According to r²SCAN+rVV10, Sc,F-codoped polar orthorhombic Hf<sub>0.5</sub>Zr<sub>0.5</sub>O<sub>2</sub> (Pca2₁) with Sc on 3.12% of cation sites and F on 1.56% of anion sites (stress-free, Zr<sub>16</sub>Hf<sub>15</sub>ScO<sub>63</sub>F SQS supercell, one configuration) has a mean Born charge of scandium of 3.96 e, a mean Born charge of hafnium of 5.24 e, a mean Born charge of zirconium of 5.32 e, a mean Born charge of oxygen of -2.64 e and a mean Born charge of fluorine of -1.55 e.
At the DD-PBE0 on HSE06 geometries level, Ca on Al's site next to a vacancy of N in wurtzite AlN (P63mc) (charge -1, spin 1/2, about C1 symmetry, nucleus: Ca with 4 N at 2.20 to 2.95 Å, part of the defect, 2.94 Å from the atom with the most spin) shows a quadrupole coupling constant e²qQ/h of ⁴³Ca of 1.44 MHz and a spin density integrated over the atom's Voronoi cell of 0.138 electrons.
According to r²SCAN, an In atom (bonded to 5 O; 3.36 Å from the defect) at an O vacancy (charge 0; the missing O was bonded to 3 Ga; nearest metals Ga at 1.5 Å, Ga at 1.6 Å, Ga at 2.4 Å, In at 3.4 Å and Ga at 3.4 Å) in amorphous In-Ga oxide (In:Ga = 1:1) (remark: not checked against measurements; a learned potential made the glass; with the core hole its sign may differ) has an initial-state chemical shift of the In 1s binding energy from its mean in the defect-free film of 0.15 eV and an initial-state In 1s core-level binding energy shift relative to the same atom in the defect-free structure of 0.00 eV.
According to GGA-PBEsol, Ce-doped m-HfO<sub>2</sub> (P21/c), 6.25 cat% Ce (in-plane cell vectors of the polar phase's (001) plane scaled by +3% biaxial strain, own orientation of lowest energy, one special quasi-random Hf<sub>30</sub>Ce<sub>2</sub>O<sub>64</sub> cell) (remark: not checked against measurements) has a total energy difference with respect to the Pca2_1 ferroelectric film of -110.6 meV per formula unit.
At the rev-vdW-DF2 level, the TS geometry for migration of atomic carbon into the Al<sub>3</sub>Ti(110) surface terminated by Al (between the most stable absorbed states of C at depths ≤ 2.15 Å and 2.15–5 Å, at 1.4 atoms/nm²) (remark: a whole plane shifted sideways, so it may depend on the slab's size) shows a lower frequency of the two C modes orthogonal to the reaction coordinate in a rigid host of 346 cm^-1 and a higher of the two C vibrational frequencies perpendicular to the path (host atoms fixed) of 797 cm^-1.
According to r²SCAN on HSE06 geometries, the In–S complex (In<sub>Ge</sub>–S<sub>Ge</sub>) in alpha-germanium (at the measured lattice, charge 0, spin 1/2, about C3v symmetry, nucleus: Ge with 4 Ge at 2.45 to 2.46 Å, 9.8 Å from the atom with the most spin, mean of 3 alike) (remark: the cell is far too small for this state; sensitive to the k-mesh) has a spin density integrated over the atom's Voronoi cell of 0.004 electrons.
According to r²SCAN+rVV10//rev-vdW-DF2, the reaction Ir(C2H4)2(Cp)* → Ir(cyclo[CCHCHCHCH])(C2H4)2* + H* on Ir(211) precovered with 1.6 (Cp) per nm² (1.82 nm² cell) (remark: the same calculation in rev-vdW-DF2 missed its lab check on clean surfaces' barriers; an adsorbate's ring lies on the surface, and has nearly left its metal) has an E<sub>a</sub> from the adsorbed reactant of 0.32 eV.
At the r²SCAN+rVV10 level, the band of the Ge-Si stretch of SiH3 bonded to Ge (one mode per cell) at the reacting site after the step SiH4(g) → SiH3* + H* (at two bonded surface atoms (bare Ge and bare Ge)) on (110)-oriented silicon with hydrogen surface termination outside the reaction site (1.3 nm² supercell) (remark: not checked against measurements; the product may have lower forms) shows a surface-normal component of the infrared intensity per cell of 0.0 km/mol.